Simulation summary

Task: estimate the PET-MAD corrected by r²SCAN+U, by classical dynamics result for Sr6Ni4Ga2O17 (strontium nickel gallium oxide) [P-1, triclinic] (element: O, temperature: 1200, vacancies: 0).
Answer: log10 tracer self-diffusion coefficient of oxygen at 1200 K with no defects introduced (DFT-corrected force-field MD, value or upper bound) -5.98 cm²/s, log₁₀ O-ion conductivity (or upper bound) of the defect-free crystal at 1200 K from MD with a DFT-corrected potential -0.11 S/cm and activation energy for O diffusion in the perfect crystal from MD with a DFT-corrected potential 0.16 eV